Simulation summary

WO3 (P2_1/c), Cd_W defect / r2SCAN with HSE06 band edges (remark: the carriers may be the host's own; a charge may not be stable) / highest stable charge 4 e
Ta3N5 (Cmcm), interstitial Pd / DD-RSH-CAM (remark: a lower state may be missing; a further charge may be stable; this method missed its lab check) / highest stable charge 2 e / lowest stable charge 0.00 e
ZrSiO4 (I4_1/amd), Mg_i defect / DD-RSH-CAM (remark: the carriers may be the host's own; a lower state may be missing; a further charge may be stable; this method missed its lab check) / highest stable charge 2 e / lowest stable charge 0.00 e
rhombohedral BaTiO3, Se_O defect / HSE06 (remark: a further charge may be stable) / highest stable charge 4 e / lowest stable charge 0.00 e